P_C in β-carborundum (q = +1, n_def = 1 × 10²⁰ cm⁻³, no scattering by free carriers) was studied in HSE06 (partly with r2SCAN force constants) + T-matrix and Boltzmann transport (remark: the same calculation in r2SCAN missed its lab check on dopants that give free carriers; the defect's scattering is probably a little low; may not be converged in the phonon mesh), where its 200 K lattice thermal conductivity equals 550 W/(m·K), its 400 K lattice thermal conductivity equals 248 W/(m·K) and its 600 K lattice thermal conductivity equals 165 W/(m·K).